Q: What does DFT (LDA) give for the neutral silicon self-interstitial in SnSi4 in Cm (30-atom host supercell, Sn-rich regime) (remark: doubtful: it includes the strain energy of another functional's geometry)?
A: The formation energy is 2.42 eV.